Computed values

* BeSiSb2 (space group I-42d), (100) surface: r2SCAN+rVV10 surface energy σ 0.95 J/m2
* DyMgB4(0 2 1) slab (space group No. 65): r²SCAN surface energy σ 2.22 J/m2
* Na2Pt3Sb (space group P63/mmc), (10-13) surface: r²SCAN surface energy σ 0.82 J/m2
* Cu7Be6(1 2 0) slab (space group No. 83): r²SCAN surface energy σ 2.06 J/m2
* Ti2AlN MAX phase(20-21) slab: r²SCAN surface energy σ 2.00 J/m2
* Sr3LaO4 (space group Pm-3m), (310) surface: GGA-PBEsol surface energy σ 0.78 J/m2
* NaAuGe2Cl6(1 1 1) slab (space group No. 205): r²SCAN surface energy σ 0.12 J/m2
* BeAl2Se4 (space group Fd-3m), (211) surface: GGA-PBEsol surface energy σ 0.44 J/m2
* Nb2WO3(1 0 0) slab (space group No. 123): r²SCAN surface energy σ 1.69 J/m2
* Mn2FeGa(1 0 0) slab (space group No. 44): r²SCAN surface energy σ 1.72 J/m2
* Au2InGaTe4(0 1 0) slab (space group No. 23): r²SCAN surface energy σ 0.07 J/m2
* CsGa6Sb7 (space group P21), (110) surface: r2SCAN+rVV10 (remark: may be polar) surface energy σ 0.61 J/m2
* Gd2Fe3Ni7(2 0 1) slab (space group No. 65): r²SCAN surface energy σ 2.02 J/m2
* Pb2WO5(3 1 0) slab (space group No. 12): r2SCAN+U surface energy σ 0.35 J/m2
* PF3·2HF (space group P1), (1-10) surface, another cut: r2SCAN+rVV10 surface energy σ 0.11 J/m2
* Cs2AuH2I (space group P4/mmm), (210) surface: r2SCAN+rVV10 surface energy σ 0.27 J/m2
* Sc2Hg2O (space group Fd-3m), (110) surface: GGA-PBEsol surface energy σ 1.01 J/m2
* GdYH2O2(1 1 0) slab (space group No. 122): r²SCAN surface energy σ 1.08 J/m2
* Y3GaN (space group Pm-3m), (210) surface: r²SCAN surface energy σ 1.46 J/m2
* Cs2HgSiTe4(1 3 0) slab (space group No. 5): r2SCAN+rVV10 surface energy σ 0.22 J/m2
* PtSnO4(1 0 2) slab (space group No. 10): r²SCAN (remark: may be polar) surface energy σ 1.56 J/m2
* Na2MgMnF6 (space group Pna21), (201) surface: r2SCAN+U surface energy σ 0.61 J/m2
* Sn2TeS(0 3 1) slab (space group No. 31): r²SCAN surface energy σ 0.19 J/m2
* YGe3(0 1 0) slab (space group No. 63): r2SCAN+rVV10 surface energy σ 1.19 J/m2